Calculated properties

Experimentally, YNbO4 (M fergusonite (monoclinic), C2/c) has a highest zone-centre phonon of 815 cm⁻¹ (powder, Raman-active modes only, Raman spectroscopy). PBEsol predicts that yttrium niobium oxide (YNbO$_4$) (space group #14) (remark: without LO-TO splitting) has a highest phonon wavenumber at q = 0 (without LO–TO splitting) of 806 cm^-1.
MACE-MPA-0 (machine-learned potential) gives Rb$_6$OTe$_2$ (space group #225) an average volume per atom of 39.6 A^3/atom.
PBEsol gives ordered Mg$_{0.2}$Zn$_{0.8}$Se$_{0.4}$Te$_{0.6}$ (space group #160) (-1% uniaxial strain along [1-100]) an energy difference ΔE with respect to the unstrained lattice of 0.507 meV per atom and an axial stress under uniaxial loading (tensile positive) of -0.609 GPa.
PET-MAD-S 1.6 (machine-learned potential) predicts that low-pressure Mg$_3$BN$_3$ (remark: without LO-TO splitting) has a highest phonon wavenumber at q = 0 (without LO–TO splitting) of 1791 cm^-1.
HISS predicts that intermetallic Ti$_2$WIn (space group #123) has a calculated VBM–CBM gap of 0.00 eV.
PET-MAD-S 1.6 (machine-learned potential) predicts that Ag2PbSeTe2 (space group Cmc21) has a bulk modulus B of 40 GPa.
HSE06 predicts that intermetallic CuAuSn (space group #139) has an average volume per atom of 18.3 A^3/atom.
PET-OMat-S (machine-learned potential) predicts that Ti2ZrNi (space group P4/mmm) has an elastic modulus C$_{44}$ of 61.71 GPa, an isotropic Poisson ratio (VRH) of 0.324, a v$_L$ (polycrystal) of 5.390 km/s, a S-wave velocity of the polycrystalline material of 2.750 km/s and an elastic Debye temperature θ$_D$ of 359.0 K.